We ran HSE06@PBE on MgZnF<sub>4</sub> (Cmmm) and found that its calculated smallest direct gap is 7.380 eV.